Simulation summary

| crystal | space group | case | theory | result |
|---|---|---|---|---|
| CuInSn2 | P4/mmm | neutral Cu vacancy, 32-atom cell, from the pure elements | r2SCAN+D3(BJ) | formation enthalpy -0.40 eV |
| BaVF6 (11-20) surface | R-3 | 7.4 Å film | WC | electron affinity χ 5.41 eV |